DFT results

At the LDA level, a bilayer of α-In2Se3-type Ga2Te3 (fourfold side down) in AbBcA AcCbA stacking (bottom-up stacking notation, uppercase anions) (remark: not checked against measurements; rough, as the gap is nearly or fully closed; a layer's own planes slip at some shifts, so it may keep its form only by symmetry) shows an energy relative to AbBcA BaAcB stacking of 111.82 meV per unit cell, an interlayer spacing between the facing atomic planes of 4.056 Å and an electrostatic potential step (vacuum above minus below) of -857.9 mV.